DFT results

compound; space group; case; method; theoretical largest Eg near the Fermi energy [eV]; theoretical occupied-unoccupied gap [eV]
SrLaAgS2Te; Cmcm; neutral Te-on-S antisite, 36-atom cell; DFT-r2SCAN; 1.475; 1.475